DFT results

r2SCAN meta-GGA predicts that Be2AlF7 (R-3, No. 148) has a shear modulus G of 30 GPa and a Young's modulus of 66 GPa.

r²SCAN+U predicts that Na2NiIn2O5 (R3m) has a shear modulus G of 57 GPa and a Young's modulus of 146 GPa.

r²SCAN+U gives ScTi2O5 (Cc) a shear modulus G of 86 GPa and a Young's modulus of 224 GPa.

DFT (PBEsol) gives Co4Pd6Pt4Be (I4/mmm) a shear modulus G of 92 GPa and a Young's modulus of 244 GPa.

r2SCAN meta-GGA predicts that Bi3InO6 (R-3, No. 148) has a shear modulus G of 32 GPa and a Young's modulus of 84 GPa.

LAK predicts that ZnSi3P2 (I-4, No. 82) has a shear modulus G of 65 GPa and a Young's modulus of 159 GPa.

r2SCAN meta-GGA predicts that ErFe4Si2 (Pnnm, No. 58) has a shear modulus G of 77 GPa and a Young's modulus of 195 GPa.

r²SCAN+rVV10 gives Re2PCl13 (P21/m) a shear modulus G of 7 GPa and a Young's modulus of 18 GPa.